{"compound": "TiIrF5", "space_group": "R-3", "method": "r²SCAN+U", "volume [Å³ per atom]": 14.8}
{"compound": "CuHfF2", "space_group": "#81", "method": "DFT (r2SCAN)", "density [g/cm³]": 9.03, "energy above competing phases [meV/atom]": 128, "cohesive energy [eV/atom]": 5.49, "states at Fermi level [per eV per atom]": 0.23}
{"compound": "In2WO3", "space_group": "#2", "method": "DFT (r2SCAN)", "density [g/cm³]": 7.40, "energy above competing phases [meV/atom]": 70, "cohesive energy [eV/atom]": 5.05}
{"compound": "ScSb3Te6", "space_group": "#11", "method": "r²SCAN+rVV10", "density [g/cm³]": 6.01, "energy above competing phases [meV/atom]": 7, "cohesive energy [eV/atom]": 3.21}